DFT results

Compound  Symmetry  System  Theory  Result  lab value
KLiBeF4  P63  -  r²SCAN+rVV10  frequency of the softest optical mode at the Brillouin-zone center 57 cm-1; highest phonon frequency at Γ with the non-analytical term correction 912 cm-1  -
RbTaCl6  F-43m  temperature: 600, doping: 21  r2SCAN  conductivity mass for n-type doping of 10²¹ cm⁻³ at 600 K 2.70 m_e; Nv*K* at 600 K for an electron density of 10²¹ cm⁻³ 2.2; best-axis power factor S²σ at optimal electron doping at 600 K for a relaxation time of 10 fs 39.9 μW/(cm K²); inertial (conductivity) effective mass at 10²¹ holes/cm³ and 600 K 2.68 m_e; Fermi surface complexity factor at a hole concentration of 10²¹ cm⁻³ and 600 K 2.4; doping-optimized p-type power factor along the most favorable axis at 600 K for a 10 fs scattering time 41.6 μW/(cm K²)  -
Rb3Au3Sb2  R-3m  temperature: 600, carriers: holes, doping: 19  strained cells' stresses (r²SCAN+rVV10)  longitudinal modulus used as AMSET input 35 GPa  -
trigonal Y2O2S  -  -  HSE06  theoretical minimum direct band gap 4.44 eV  -
Ca4Ga3Si5  P-6m2  -  r2SCAN  C* 14; perceptual lightness L* 64; CIE a* -3; colour coordinate b* -14; lowest principal plasma energy 2.66 eV; solar absorptance of a flat surface 51 %  -
Li2RuSi  R-3m  -  r2SCAN  enthalpy of formation -0.45 eV/atom  -
In2Pb4Sn  I4/mmm  -  r²SCAN+rVV10  atomic volume 28.6 Å³/atom  -
NaYGeSe4  P21/m  -  r2SCAN  theoretical VBM–CBM gap 1.46 eV  -
K2ZrO3  Cmc21  -  r2SCAN  enthalpy of formation -2.69 eV/atom  -
Ra7BaPt  I4mm  -  PBEsol with the coupling to phonons  Sommerfeld coefficient 13.07 mJ/(mol K²)  -
ZnAl2Se4  I-4  -  HSE06  theoretical minimum direct band gap 3.30 eV  band gap = 3.68 eV (single crystal, 10 K, direct, from A exciton series limit, E||c, excitonic reflection spectra)
K2NiP2  Cmcm  -  r2SCAN  mass density 2.71 g cm⁻³; formation energy with respect to competing phases -35 meV/atom; E_coh 3.21 eV/atom  -